First-principles data

Task: estimate the harmonic transition-state theory on RPBE//rev-vdW-DF2 result for the reaction O3* → O2* + O* on Ni(111) (remark: a stray imaginary mode, so a lower structure may lie near; it probably has a faster way to split; no saddle, as the path falls straight to the products).
Answer: log10(kf/s⁻¹) at 200 °C 9.7, log10(kf/s⁻¹) at 300 °C 10.2 and log10(kf/s⁻¹) at 400 °C 10.5

Q: What does harmonic transition-state theory on r²SCAN+rVV10//rev-vdW-DF2 give for the elementary step Rh(C2H5)Cl2* + * → RhCl2* + C2H5* on Rh(111) (remark: the same calculation in rev-vdW-DF2 missed its lab check on barriers; the slab's lower magnetic state isn't used)?
A: The log10(kf/s⁻¹) at 200 °C is 7.3, the log10(kf/s⁻¹) at 300 °C is 8.2, the log10(kf/s⁻¹) at 400 °C is 8.8 and the log10 of the backward rate constant in site⁻¹ s⁻¹ at 300 °C and unit coverages is 7.5.

Q: What does harmonic transition-state theory on RPBE//rev-vdW-DF2 give for the reaction BHCl* → BCl* + H* on Mo(321)?
A: The log10(kf/s⁻¹) at 200 °C is 10.4, the log10(kf/s⁻¹) at 300 °C is 10.9, the log10(kf/s⁻¹) at 400 °C is 11.2 and the log10 of the backward rate constant in site⁻¹ s⁻¹ at 300 °C and unit coverages is 4.4.

Task: estimate the harmonic transition-state theory on optB88-vdW//rev-vdW-DF2 result for the elementary step Ir(CH2CHCH2)(CO)* + * → Ir(CH2CHCH2)* + CO* on Ir(211) (remark: the same calculation in rev-vdW-DF2 missed its lab check on barriers).
Answer: log10(kf/s⁻¹) at 200 °C 5.6, log10(kf/s⁻¹) at 300 °C 6.8, log10(kf/s⁻¹) at 400 °C 7.7 and log10 of the backward rate constant in site⁻¹ s⁻¹ at 300 °C and unit coverages 5.1